Q: What does r2SCAN+rVV10//rev-vdW-DF2 give for the reaction Ru(chd)(CO)3* → Ru(CO)3* + chd* on Ru(0001) precovered with 7.5 CO per nm² (1.59 nm² cell, chd: 1,3-cyclohexadiene) (remark: the same calculation in rev-vdW-DF2 missed its lab check on clean surfaces' barriers; the barrier may be too high, as the path starts above the reactants' lowest state; the path may rise further; only an estimate, as no saddle converged)?
A: The Ea from the adsorbed reactant is 2.64 eV and the transition-state energy referenced to the vapor-phase reactant is -1.37 eV.

Task: estimate the r2SCAN+rVV10//rev-vdW-DF2 result for the reaction Hf(CH3NCH2)(N(CH3)2)3* → Hf(N(CH3)2)3* + CH3NCH2* on Si-terminated HfSi(210) (axes b < c < a) (remark: the same calculation in rev-vdW-DF2 missed its lab check).
Answer: Ea from the adsorbed reactant 0.84 eV